{"formula": "Ba2MoN2", "sg": "P21212", "xc": "r2SCAN meta-GGA", "calculated band gap E_g [eV]": 0.00}
{"formula": "AlC4Mn2MoTi2", "sg": "P-6m2", "xc": "r2SCAN meta-GGA", "magnetization M [μB/atom]": 0.00}
{"formula": "Al2Ba2N4Sr", "sg": "Pna21", "xc": "r2SCAN meta-GGA", "magnetization M [μB/atom]": 0.00}
{"formula": "Cr2Mo2N3", "sg": "P-3m1", "xc": "r2SCAN meta-GGA", "V/N [Å3/atom]": 10.2}